Computed values

When Mg solutes at the coherent Σ3 (112) twin, tilt axis [1-10], in bcc W (substituted for W, areal solute concentration 8.13 atoms/nm²) is calculated with r2SCAN + Landauer transport (remark: this method missed its lab check on pure metals' clean boundaries; the functionals differ widely on the added resistance; may not be converged), the specific resistance added to the clean boundary's is 0.629 fΩ m², the specific resistance is 1.62 fΩ m², the mean electron reflection probability is 57.6 % and the Landauer conductance per area is 0.3547 ×10¹⁵ S/m².